1. tetragonal YScAs (#129), (1 0 0) facet, 8.1-Å-thick slab: MACE-MPA-0 (machine-learned potential) surface formation energy 1.05 J/m²
2. rhombohedral TiNb₃CN₃ (#160), (112̄0) facet, 6.2-Å-thick slab: DFT (PBEsol) surface formation energy 2.78 J/m²
3. hexagonal Co₃Ni (#194), (0001) facet, 7.9-Å-thick slab: r2SCAN meta-GGA (remark: doubtful: it includes the strain energy of another functional's geometry) surface formation energy 2.32 J/m²
4. orthorhombic Sr₂InAs₂ (#36), (1 0 0) facet, 8.6-Å-thick slab: optB88-vdW (remark: doubtful: it includes the strain energy of another functional's geometry) surface formation energy 0.67 J/m²